Simulation summary

At the r2SCAN+rVV10 level, the etch step (*Si)SiH2Cl + HF(g) + H2O(g) → *SiH + H2O(g) + SiH2ClF(g) (HF breaking the last Si-Si back bond, with H2O as the proton's relay) on slab of Si(111) whose top-layer atoms are each capped with one H (1.15 nm² surface cell) shows a bond length d_Si–H in the product for the bond formed in the reaction of 1.50 Å.
According to r2SCAN+rVV10, the etch step (*Ge)(*Si)SiF2 + H(g) → (*Si)SiHF2 + *Ge• (H• breaking the Si-Ge back bond, from the Si side; once the site has reacted with 1 F2) on Si0.5Ge0.5(100)-(2×1) with its dimer atoms each bearing one F (Si site starting with two Si–F bonds (1.59, 1.59 Å), one Si–Si bond (2.34 Å) and one Si–Ge bond (2.38 Å), 1.22 nm² periodic cell) (remark: its electronic state is in doubt; one random arrangement of the alloy) has a bond distance of the new Si–H bond in the final state of 1.46 Å.
At the r2SCAN+rVV10 level, the reaction O-SiMe2(NMe2)* → O-SiHMe2* + MeN=CH2 (β-hydride elimination; following O-H* + SiMe2(NMe2)2 → O-SiMe2(NMe2)* + HNMe2; the grafted Si is bonded to one O of the surface) on α-cristobalite SiO2(101) with 4.9 single Si-OH groups per nm² (1.63 nm² surface cell) shows a d_Si-H (new bond, final state) of 1.49 Å.